Simulation summary

Calculations on Hf3 In4 Ti2 (space group C2/m) with r2SCAN meta-GGA yield a sizes of spin moments (with spin-orbit coupling, Ti) of 0.96 μB.
Calculations on Bi1 Mn1 Pt5 (space group P4/mmm) with r2SCAN meta-GGA yield a sizes of spin moments (with spin-orbit coupling, Mn) of 4.11 μB and a net spin moment (with spin-orbit coupling) of 4.67 μB per formula unit.
With r2SCAN+U, we obtain for Cr1 O4 Re1 (space group C2/m) a sizes of spin moments (with spin-orbit coupling, Cr) of 2.34 μB and a sizes of spin moments (with spin-orbit coupling, Re) of 0.36 μB.
With r2SCAN meta-GGA, we obtain for Cr1 Cu1 Pt2 (space group I4/mmm) a sizes of spin moments (with spin-orbit coupling, Cr) of 2.96 μB.
Calculations on Ac4 Al3 O12 V1 (space group Im-3m) with r2SCAN+U yield a sizes of spin moments (with spin-orbit coupling, V) of 1.51 μB and a net spin moment (with spin-orbit coupling) of 2.00 μB per formula unit.
Calculations on pyrochlore Yb2V2O7 with r2SCAN+U yield a sizes of spin moments (with spin-orbit coupling, Yb) of 0.74 μB, a sizes of spin moments (with spin-orbit coupling, V) of 0.77 μB and a net spin moment (with spin-orbit coupling) of 0.17 μB per formula unit.
With r2SCAN+rVV10, we obtain for Np1 Rb3 S4 (space group P2/c) a sizes of spin moments (with spin-orbit coupling, Np) of 2.22 μB and a sizes of spin moments (with spin-orbit coupling, S) of 0.12 μB.
Calculations on Cl7 Mn2 Rb2 Tl1 (space group I4/mmm) with r2SCAN+U+rVV10 yield a sizes of spin moments (with spin-orbit coupling, Mn) of 4.43 μB.
With r2SCAN meta-GGA, we obtain for EuPtGe3 (space group I4mm) a sizes of spin moments (with spin-orbit coupling, Eu) of 6.77 μB.
Calculations on Ta2FePd9 (space group P4/mmm) with r2SCAN meta-GGA yield a sizes of spin moments (with spin-orbit coupling, Fe) of 3.45 μB.
With r2SCAN+U+rVV10, we obtain for Mn1 O4 Sb1 (space group Cmmm) a sizes of spin moments (with spin-orbit coupling, Mn) of 3.36 μB.
With r2SCAN+rVV10, we obtain for Br6 Li1 Na2 Sn1 (space group R3) a sizes of spin moments (with spin-orbit coupling, Sn) of 0.24 μB.